Simulation summary

| Compound | Space group | System | Method | Result |
|---|---|---|---|---|
| ordered Mg0.5Cd0.5Cl2 | - | two-dimensional structure, ΔL/L_0 = +2% along the in-plane direction orthogonal to a shortest lattice vector, other dimensions clamped | PBE+D3(BJ) | calculated smallest direct gap 4.440 eV |
| ordered Ta0.5Nb0.5Mo | Pmmm, orthorhombic | - | GGA-PBEsol | average volume per atom 16 Å³/atom |
| Cd2Hg4S3Te3 | P3m1, trigonal | - | PET-MAD-S 1.6 (machine-learned potential) | ΔH_f -0.4 eV/atom |
| ordered Cd0.2Hg0.2Zn0.6S | R3m, rhombohedral | - | GGA-PBEsol | average volume per atom 21 Å³/atom |